DFT results

Al2 As3 In3 Sb2 (space group No. 160), (10-10) in-plane biaxial strain of +3%, no out-of-plane cell relaxation
functional: r²SCAN
computed band gap: 0.0 eV

Al2 In1 La1 Si1 (space group No. 107)
functional: TASK
computed band gap: 0.0 eV